| formula | case | method | remark | result |
|---|---|---|---|---|
| Pca2₁ HfO₂ with 6.25% Ca on cation sites, compensated by vacancies on 3.12% of O sites | (111) film at -2% biaxial strain, one quasi-random Hf30Ca2O62 cell, single domain, axis 1 the long one and 3 along the polarization as counted from fluorite | DFT (PBEsol) | not checked against measurements | e33 -1.50 C/m²; e31 -0.83 C/m²; e32 -1.52 C/m²; e15 -0.15 C/m²; e24 0.59 C/m² |
| Pca2₁ Hf₀.₅Zr₀.₅O₂ with 3.12% Ba on cation sites, compensated by vacancies on 1.56% of O sites | (001) film at +1% biaxial strain, one quasi-random Zr16Hf15BaO63 cell, single domain, axis 1 the long one and 3 along the polarization as counted from fluorite | DFT (PBEsol) | not checked against measurements | e33 -1.71 C/m²; e31 -2.09 C/m²; e32 -1.84 C/m²; e15 -0.40 C/m²; e24 0.56 C/m² |
| orthorhombic Pca2_1 Hf₀.₅Zr₀.₅O₂:Ca (3.12% of cation sites) with compensating vacancies on 1.56% and additional uncompensated vacancies on 3.12% of the O sites | stress-free, one quasi-random Zr16Hf15CaO61 cell, single domain, axis 1 the long one and 3 along the polarization as counted from fluorite | r2SCAN meta-GGA | not checked against measurements | e33 -1.05 C/m²; e31 -1.33 C/m²; e32 -1.34 C/m²; e15 -0.09 C/m²; e24 0.71 C/m² |
| wurtzite Al₀.₆₇Sc₀.₃₃N co-doped with Ca (2.08% of cation sites) and Hf (2.08% of cation sites) | stress-free, one quasi-random Al30Sc16HfCaN48 cell, single domain | DFT-LDA | not checked against measurements | e33 2.95 C/m²; e31 -0.80 C/m²; e15 -0.26 C/m²; effective thin-film piezoelectric coefficient e31,f -3.17 C/m² |
| Ge-alloyed polar Pca2₁ ZrO₂ with Ge on 6.25% of cation sites | (001) film at +1% biaxial strain, one quasi-random Zr30Ge2O64 cell, single domain, axis 1 the long one and 3 along the polarization as counted from fluorite | DFT (PBEsol) | not checked against measurements | e33 -1.97 C/m²; e31 -2.51 C/m²; e32 -2.02 C/m²; e15 -0.47 C/m²; e24 0.90 C/m² |
| wurtzite AlN co-doped with Mg (6.25% of cation sites) and Mo (2.08% of cation sites) | stress-free, one quasi-random Al44Mg3MoN48 cell, single domain | r²SCAN+rVV10 | not checked against measurements | e33 1.67 C/m²; e31 -0.61 C/m²; e15 -0.29 C/m²; effective thin-film piezoelectric coefficient e31,f -1.14 C/m² |
| Hf₀.₅Zr₀.₅O₂ in the polar orthorhombic Pca2_1 phase | (011) film at -1% biaxial strain, one quasi-random Hf16Zr16O64 cell, single domain, axis 1 the long one and 3 along the polarization as counted from fluorite | DFT-LDA | not checked against measurements | e33 -1.66 C/m²; e31 -0.99 C/m²; e32 -1.44 C/m²; e15 -0.09 C/m²; e24 0.81 C/m² |
| Ti-alloyed polar Pca2₁ ZrO₂ with Ti on 6.25% of cation sites | (111) film at -3% biaxial strain, one quasi-random Zr30Ti2O64 cell, single domain, axis 1 the long one and 3 along the polarization as counted from fluorite | DFT-LDA | not checked against measurements | e33 -3.00 C/m²; e31 -1.04 C/m²; e32 -2.29 C/m²; e15 -0.15 C/m²; e24 0.87 C/m² |
| wurtzite GaN with Sc on 41.7% of the cation sites | (0001) film at +3% biaxial strain, one quasi-random Ga28Sc20N48 cell, single domain | DFT (PBEsol) | not checked against measurements | e33 3.42 C/m²; e31 -0.49 C/m²; e15 -0.09 C/m²; effective thin-film piezoelectric coefficient e31,f -3.59 C/m² |
| AlN (wurtzite), B content 16.7% of cation sites | (0001) film at -2% biaxial strain, one quasi-random Al40B8N48 cell, single domain | DFT (PBEsol) | not checked against measurements; linear only in small strains; functionals disagree widely | e33 0.62 C/m² |
| Pca2₁ ZrO₂ with 12.5% Y on cation sites, compensated by vacancies on 3.12% of O sites | stress-free, one quasi-random Zr28Y4O62 cell, single domain, axis 1 the long one and 3 along the polarization as counted from fluorite | DFT-LDA | not checked against measurements; a more distorted form of the stress-free polar phase is lower | e33 -0.96 C/m²; e31 1.43 C/m²; e32 -1.11 C/m²; e15 0.17 C/m²; e24 0.92 C/m² |
| AlN (wurtzite), In content 33.3% of cation sites | (0001) film at 0% biaxial strain, one quasi-random Al32In16N48 cell, single domain | DFT (PBEsol) | not checked against measurements | e33 1.30 C/m²; e31 -0.60 C/m²; e15 -0.40 C/m²; effective thin-film piezoelectric coefficient e31,f -1.02 C/m² |
| Pca2₁ ZrO₂ with 6.25% Al on cation sites, compensated by vacancies on 1.56% of O sites | (001) film at +1% biaxial strain, one quasi-random Zr30Al2O63 cell, single domain, axis 1 the long one and 3 along the polarization as counted from fluorite | r²SCAN+rVV10 | not checked against measurements | e33 -1.41 C/m²; e31 -1.40 C/m²; e32 -1.79 C/m²; e15 -0.20 C/m²; e24 1.03 C/m² |
| wurtzite AlN with 18.8% Ca on the cation sublattice compensated by V_N on 6.25% of N sites | stress-free, one quasi-random Al39Ca9N45 cell, single domain | HSE06 hybrid DFT | not checked against measurements | e33 1.23 C/m²; e31 -0.51 C/m²; e15 -0.31 C/m²; effective thin-film piezoelectric coefficient e31,f -1.04 C/m² |
| wurtzite GaN with 18.8% Be on the cation sublattice compensated by V_N on 6.25% of N sites | stress-free, one quasi-random Ga39Be9N45 cell, single domain | r²SCAN+rVV10 | not checked against measurements | e33 0.76 C/m²; e31 -0.45 C/m²; e15 -0.26 C/m²; effective thin-film piezoelectric coefficient e31,f -0.65 C/m² |
| polar orthorhombic (Pca21) ZrO2 with Zn on 3.12% of the cation sites and compensating vacancies on 1.56% of the O sites | stress-free, one quasi-random Zr31ZnO63 cell, single domain, axis 1 the long one and 3 along the polarization as counted from fluorite | HSE06 hybrid DFT | not checked against measurements | e33 -1.23 C/m²; e31 -1.91 C/m²; e32 -1.78 C/m²; e15 -0.28 C/m²; e24 0.61 C/m² |
| polar orthorhombic (Pca21) Hf0.5Zr0.5O2 with Dy on 18.8% of the cation sites and compensating vacancies on 4.69% of the O sites | stress-free, one quasi-random Hf13Zr13Dy6O61 cell, single domain, axis 1 the long one and 3 along the polarization as counted from fluorite | HSE06 hybrid DFT | not checked against measurements; the polar phase is strongly distorted; a more distorted form of the stress-free polar phase is lower; functionals disagree widely | e33 -0.26 C/m² |
| wurtzite GaN with Zn on 8.33% of the cation sites and Ti on 8.33% of the cation sites | (0001) film at 0% biaxial strain, one quasi-random Ga40Zn4Ti4N48 cell, single domain | r2SCAN meta-GGA | not checked against measurements | e33 0.83 C/m²; e31 -0.39 C/m²; e15 -0.23 C/m²; effective thin-film piezoelectric coefficient e31,f -0.63 C/m² |
| wurtzite Al₀.₇₅Sc₀.₂₅N doped with O (6.25% of anion sites), charge-compensated by cation vacancies (2.08% of cation sites) | (0001) film at +2% biaxial strain, one quasi-random Al35Sc12N45O3 cell, single domain | DFT-LDA | not checked against measurements | e33 2.88 C/m²; e31 -0.64 C/m²; e15 -0.17 C/m²; effective thin-film piezoelectric coefficient e31,f -2.62 C/m² |
| wurtzite Al0.67Sc0.33N with La on 16.7% of the cation sites | stress-free, one quasi-random Al24Sc16La8N48 cell, single domain | DFT (PBEsol) | not checked against measurements | e33 2.26 C/m²; e31 -0.72 C/m²; e15 -0.51 C/m²; effective thin-film piezoelectric coefficient e31,f -2.15 C/m² |
| Pca2₁ ZrO₂ with 6.25% Zn on cation sites, compensated by vacancies on 3.12% of O sites | stress-free, one quasi-random Zr30Zn2O62 cell, single domain, axis 1 the long one and 3 along the polarization as counted from fluorite | r2SCAN meta-GGA | not checked against measurements | e33 -0.92 C/m²; e31 -1.29 C/m²; e32 -1.58 C/m²; e15 -0.09 C/m²; e24 0.80 C/m² |
| HfO₂ in the polar orthorhombic Pca2_1 phase | (101) film at 0% biaxial strain, single domain, axis 1 the long one and 3 along the polarization as counted from fluorite | r²SCAN+rVV10 | not checked against measurements | e33 -1.40 C/m²; e31 -1.56 C/m²; e32 -1.44 C/m²; e15 -0.23 C/m²; e24 0.64 C/m² |
| wurtzite AlN co-doped with Zn (16.7% of cation sites) and Zr (16.7% of cation sites) | stress-free, one quasi-random Al32Zn8Zr8N48 cell, single domain | DFT-LDA | not checked against measurements | e33 2.32 C/m²; e31 -0.76 C/m²; e15 -0.36 C/m²; effective thin-film piezoelectric coefficient e31,f -1.96 C/m² |
| wurtzite AlN co-doped with Mg (25% of cation sites) and Si (25% of cation sites) | stress-free, one quasi-random Al24Mg12Si12N48 cell, single domain | HSE06 hybrid DFT | not checked against measurements | e33 1.48 C/m²; e31 -0.55 C/m²; e15 -0.29 C/m²; effective thin-film piezoelectric coefficient e31,f -1.02 C/m² |